Calculated properties

EuFe2Si2 (I4/mmm, no. 139), La replacing Eu (La_{Eu}), site fraction 1/5 by DFT (PBEsol) -> unit-cell edge length a 3.952 Å, unit-cell parameter c 9.736 Å, ⟨d⟩ from the doped site to its 16 NNs 3.126 Å, change in average atomic volume 1.049 %